We ran GGA-PBEsol on CdHgSTe in P3m1 and found that its shear modulus (Hill average) is 13.82 GPa, its Young's modulus (Hill average) is 37.85 GPa, its elastic constant C11 is 67.84 GPa, its elastic constant C12 is 40.74 GPa, its elastic constant C13 is 34.36 GPa and its elastic constant C33 is 80.05 GPa.
We ran r2SCAN+D3(BJ) on SbSe2 in C2/m (+1% isotropic strain within the (001) plane) and found that its volume is 29 Å³ per atom.
We ran PET-MAD-S 1.6 (machine-learned potential) on Y2ScInN4 in Pmmm (remark: without LO-TO splitting) and found that its highest zone-center phonon frequency is 598 cm⁻¹.
When the La-Pd-Zn compound LaPdZn in Pnma is calculated with HSE12s, the density of states within about 0.4 eV of the Fermi level is 0.538 states/eV per atom.
We ran SevenNet-0 (machine-learned potential) on HfZr3TiO10 in R3m (remark: without LO-TO splitting) and found that its highest zone-center phonon frequency is 669 cm⁻¹.
When the Y-Sc-Ni compound Y2ScNi9 in R-3m is calculated with r²SCAN, the net magnetic moment is 0.2 μB per atom.
When Fe6CGe2 in P-62m is calculated with GGA-PBEsol, the transverse speed of sound in a polycrystal is 3.075 km/s and the elastic Debye temperature is 465.9 K.
When GaB2As2Sb in Imm2 is calculated with PET-OMat-S (machine-learned potential) (remark: without LO-TO splitting), the highest zone-center phonon frequency is 610 cm⁻¹.
We ran rev-vdW-DF2 on Cu4HfZrSe6 (copper hafnium zirconium selenide) in Pm (+1.6% strain along the [010] axis, no transverse cell relaxation) and found that its calculated smallest direct gap is 0.443 eV.
We ran r²SCAN on H2V2O5 in C2/m (-1.2% biaxial strain in the (001) plane) and found that its density of states within about 0.2 eV of the Fermi level is 0.207 states/eV per atom, its spin polarisation near the Fermi level is 100 %, its largest spin moment on one atom is 1.069 μB, its energy relative to the unstrained cell is 3.019 meV/atom and its mean in-plane stress, positive in tension is -3.870 GPa.
When the Fe-Al compound Fe5Al6 in Immm (+0.5% isotropic strain within the (010) plane) is calculated with GGA-PBEsol, the density of states within about 0.4 eV of the Fermi level is 0.892 states/eV per atom, the spin polarisation near the Fermi level is -42.31 %, the largest spin moment on one atom is 1.772 μB, the energy relative to the unstrained cell is 0.548 meV/atom and the mean in-plane stress, positive in tension is 1.190 GPa.
We ran HSE on the Mg-Y-Lu-Co compound Mg3Y2Lu2Co2 in Pm and found that its calculated band gap is 0.0 eV.
When UZn2P2O10 in C2/m is calculated with GGA-PBEsol, the lowest optical phonon at the zone centre (negative if imaginary) is 60.74 cm⁻¹.
We ran BEEF-vdW on silicon diselenide in P-3m1 (remark: doubtful: it relaxed to a cell whose proportions differ from the given one's by over 8%) and found that its energy relative to the C2221 structure is 2.82 meV/atom.
When calcium acetylide in I4/mmm (-2.4% isotropic strain within the (110) plane) is calculated with WC (remark: doubtful), the mean electron effective mass is 0.41 electron masses.
We ran rev-vdW-DF2 on W2CrSe4Te2 in P3m1 and found that its volume is 22 Å³ per atom.
When YScCSe in P63mc is calculated with GGA-PBEsol, the elastic constant C33 is 231.1 GPa, the elastic constant C44 is 82.47 GPa, the Poisson's ratio (Hill average) is 0.227, the longitudinal speed of sound in a polycrystal is 6.385 km/s, the transverse speed of sound in a polycrystal is 3.796 km/s and the elastic Debye temperature is 479.8 K.
When the Fe-Pd compound FePd8 in I4/mmm (spin-restricted) is calculated with MS1, the density of states within about 0.4 eV of the Fermi level is 1.471 states/eV per atom.
When Mo6Ni7 in R-3m (+2% uniaxial strain along [1-100]) is calculated with r²SCAN, the lattice constant a is 4.778 Å, the lattice constant c is 25.47 Å, the density is 9.905 g/cm³, the mean distance to the nearest neighbour is 2.451 Å, the shortest distance from Mo to its first shell of neighbours is 2.409 Å and the longest distance from Mo to its first shell of neighbours is 3.037 Å.
We ran r²SCAN on SrRuTeO6 in P312 and found that its formation energy is -1.7 eV per atom.
We ran LDA on CsScSe2 (cesium scandium selenide) in C2/c (remark: doubtful: it includes the strain energy of another functional's geometry) and found that its formation energy is -1.5 eV per atom.
We ran MACE-MPA-0 (machine-learned potential) on the Mn-Ni compound Mn7Ni in Pmmm and found that its volume is 11 Å³ per atom.
When Hf2ZrV3N6 (hafnium zirconium vanadium nitride) in P-62m is calculated with LDA, the density of states within about 0.4 eV of the Fermi level is 0.481 states/eV per atom.
When K2BaIrO5 (potassium barium iridium oxide) in Immm (+1% isotropic strain within the (001) plane) is calculated with r²SCAN, the volume is 16 Å³ per atom.